Computed values

[r2SCAN] Li2Ti2CoIrSi2 in P-4m2, No. 115: pressure derivative of the band gap = 0.3 meV/GPa, calculated V(dE_g/dV) = -0.05 eV, calculated slope of the minimum direct gap vs. ln(V/V0) = -0.31 eV, bulk modulus = 172 GPa
[r2SCAN] SrPd5Sn2 in Immm, No. 71: main component Vzz of the EFG tensor at Sr = -3.53 ×10²¹ V/m², η of the EFG at Sr = 0.87, Sr quadrupolar coupling constant CQ (absolute value) = 26.0 MHz, highest ν_NQR(Sr) = 4.06 MHz, main component Vzz of the EFG tensor at Sn = 12.8 ×10²¹ V/m², η of the EFG at Sn = 0.44
[r2SCAN] Ti2Nb2Mo3 in C2/m: Ti-3d N(EF) per eV per Ti atom = 1.00, Nb-4d N(EF) per eV per Nb atom = 0.78, Mo-4d N(EF) per eV per Mo atom = 0.70
[r2SCAN] W3B2 in P4/mbm, No. 127: NN B–B separation = 2.00 Å, W–B nearest-neighbor distance = 2.36 Å
[r2SCAN] UWB4 in Cmmm, No. 65: n(B 2p) per atom summed over filled states = 2.4, occupied B 2p band center relative to the Fermi level = -4.82 eV
[r²SCAN+rVV10] Li6VAt8 in Fm-3m, No. 225: main component Vzz of the EFG tensor at Li = 0.00 ×10²¹ V/m², main component Vzz of the EFG tensor at V = 0.00 ×10²¹ V/m²
[r²SCAN+rVV10] Tl3Y3UTe8 in R-3m, No. 166: Bader partial charge averaged over Tl sites = 0.51 e, Bader partial charge averaged over Y sites = 1.85 e, Bader partial charge averaged over U sites = 1.79 e, Bader partial charge averaged over Te sites = -1.11 e
[r2SCAN] Sr3YPt8 in R3m: Sr-4d N(EF) per eV per Sr atom = 0.47, Y-4d N(EF) per eV per Y atom = 0.96, Pt-5d N(EF) per eV per Pt atom = 0.62